DFT results

compound & system & method & remark & ΔG at 25 °C [kJ mol⁻¹] \\
\hline
the aqueous reaction HF + Si(NH2)(NHSiH3)3 → SiH3(NH2) + SiF(NH2)(NHSiH3)2 & undissociated molecules at 1 mol/L in pure water, no explicit solvent & PBE0-D3(BJ)/SMD//B3LYP-D4 & checked against only a few measurements; the continuum hydrates HF too weakly & -76.0 \\